First-principles data

* aqueous oxidation of the Si-As bond of SiH2(OH)-AsH2 (a cluster model of arsenic-doped silicon) by ClO⁻, etchant conc. 1 M, single-step oxidation, 3 added explicit H₂O: DLPNO-CCSD(T)/CBS//B3LYP-D4 plus ωB97M-V/SMD solvation (remark: this method missed its lab check) ΔG(separated reactants → reactant complex) at 25 °C 19.0 kJ/mol, Gibbs energy of the transition state relative to the separated reactants (Si-O forms, As-O forms, Si-As breaks and O-Cl breaks, 25 °C) 39.7 kJ/mol, product-complex free energy at 25 °C, referenced to the free reactants -348.7 kJ/mol
* HfZrO₄ in Pc, Ta–Sc complex (Ta(Hf)–Sc(Hf)), polar orthorhombic phase, Hf and Zr in alternate (001) planes, charge -1, spin 1/2, about C1 symmetry, nucleus: Ta with 7 O at 2.04 to 2.28 Å, part of the defect and with the most spin: HSE06 Voronoi spin population of the atom 0.692 electrons, spin-up minus spin-down s occupation in the atom's PAW sphere 0.082 electrons, net p-electron spin within the atom's projector augmented-wave sphere 0.001 electrons, d-orbital spin population in the atom's PAW sphere 0.689 electrons, f-projected spin magnetization within the atom's PAW sphere 0.001 electrons
* wurtzite GaN in P63mc, Ge on Ga's site next to interstitial N, net spin 1 μB at charge +1 and 0 μB at charge 0: DD-r2SCAN + one-dimensional multiphonon theory with HSE06 coupling (remark: from an extrapolated curve; such values missed their lab check badly, and real capture can be far faster) hole trapping cross-section at room temperature, direct multiphonon mechanism, trap charge 0 before capture 1.1e-19 cm²
* wurtzite AlN in P63mc, Zn on Al's site next to a vacancy of N, charge -2: r2SCAN (remark: leaves out electrons in basins with no nucleus) atoms-in-molecules (AIM) charge of one aluminum atom 2.1 Å from the defect's center 1.77 e, atoms-in-molecules (AIM) charge of one aluminum atom 2.2 Å from the defect's center 2.02 e, atoms-in-molecules (AIM) charge of one aluminum atom 2.3 Å from the defect's center 1.93 e, average Bader charge of 3 N atoms 2.6 Å from the defect center -2.27 e, atoms-in-molecules (AIM) charge of one aluminum atom 3.0 Å from the defect's center 2.41 e, atoms-in-molecules (AIM) charge of one nitrogen atom 3.0 Å from the defect's center -2.44 e
* BeTe in F4̄3m, fully relaxed (111)[1̄1̄2] shear deformation: r2SCAN strain energy at 1.4% shear strain 0.5 meV atom⁻¹, strain energy at 3.5% shear strain 3.2 meV atom⁻¹, strain energy at 7% shear strain 13.3 meV atom⁻¹, strain energy at 10.5% shear strain 30.5 meV atom⁻¹, strain energy at 14% shear strain 55.4 meV atom⁻¹, strain energy at 17.5% shear strain 87.8 meV atom⁻¹
* monoclinic Ga₂O₃, Si–C complex (Si(Ga)–C(O)), charge 0, spin 1/2, on the Ga site with 4 O at a mean 1.84 Å and the O site with 3 Ga at a mean 1.87 Å, about C1 symmetry, nucleus: Si with 3 O at 1.67 to 1.68 Å and 1 C at 1.77 Å, part of the defect, 1.77 Å from the atom with the most spin: PBEsol on HSE06 geometries (remark: the isotropic part lacks core polarization) A_iso(²⁹Si) 39.7 MHz, anisotropic part b of the silicon-29 hyperfine interaction (where A∥ = a + 2b) -2.36 MHz
* glassy GeSe₂, one N2 molecule, at the saddle point of the hop through one cell's limiting aperture, centered 2.02 Å from the closest atom of the undeformed glass, nearest contact N–Se 3.01 Å: r2SCAN+rVV10 (remark: a learned potential made the glass) QTAIM charge of the molecule -0.07 e, bond length of the molecule 1.114 Å, max. glass-atom displacement 1.13 Å, glass strain energy 0.53 eV
* a-In-Ga-Zn-O (In:Ga:Zn = 3:2:1) containing an O_i defect, average over sites: DD-PBE0 + transition-state theory with r2SCAN prefactors (remark: a learned potential made the glass; not checked against measurements; it may sooner change its charge at some sites; a lower hop is often missed) log10 k_hop for the excess oxide ion by its lowest-barrier hop, k in s⁻¹, q = -2, 100 °C 2.1, log10 k_hop for the excess oxide ion by its lowest-barrier hop, k in s⁻¹, q = -2, 250 °C 5.1, log10 k_hop for the excess oxide ion by its lowest-barrier hop, k in s⁻¹, q = -2, 400 °C 6.8
* Si₂CN₄ in Aea2, Re on the C site: DD-RSH-CAM (remark: spin-orbit coupling matters here, and is left out; less sure for a partly filled d or f shell; a charge may not be stable; an unsure finite-size correction; the carriers may be the host's own) (−3/−5) transition level above the valence band 7.21 eV, (−3/−5) transition level below the conduction band 0.25 eV
* aqueous oxidation of the Si-P bond of SiH2(OH)-PH2 (a cluster model of phosphorus-doped silicon) by H2SO5, 3 additional explicit water molecules, 1 M preassociated etchant, stepwise oxidation: LC-ωPBE-D3(BJ)/SMD//B3LYP-D4 (remark: this method missed its lab check) product-complex free energy at 25 °C, referenced to the free reactants -424.5 kJ/mol
* free-standing La₂O₃ (011̄1) thin film of 6 cation layers (hexagonal, P-3m1), indexing cell 3.9 × 3.9 × 6.1 Å, surface cell 2×1, HF coverage per face: 3 per 55 Å²: r2SCAN+rVV10 (remark: not checked against measurements; sensitive to the arrangement of H; the k-mesh can miss a band edge) electron affinity from the bulk CBM, averaged over both surfaces 1.50 eV
* antipolar Pbca phase of Hf₀.₅Zr₀.₅O₂ with Ca substituted on 6.25% of the cation sites and 3.12% of the O sites vacant for charge compensation, polar-phase (111) in-plane lattice, ε∥ = +2%, this phase in its lowest-energy epitaxial orientation, single quasirandom Hf₁₅Zr₁₅Ca₂O₆₂ supercell: r2SCAN (remark: not checked against measurements) total energy relative to the ferroelectric orthorhombic (Pca2_1) film -5.9 meV per formula unit